First-principles data

Crystal, Space group, System, Method, Remark, Result
MgCdGe2P4, I-4, holes, HSE06 + SOC, -, thermopower at 300 K for a doping level of 1e+18 cm⁻³ 435 μV K⁻¹; thermopower at 300 K for a doping level of 1e+19 cm⁻³ 259 μV K⁻¹; thermopower at 300 K for a doping level of 1e+20 cm⁻³ 142 μV K⁻¹; thermopower at 300 K for a doping level of 1e+21 cm⁻³ 57 μV K⁻¹
BaDy2CuO5, "Pnma, orthorhombic", -, DFT (r2SCAN), without LO-TO splitting, ω_max(Γ) 608 cm^-1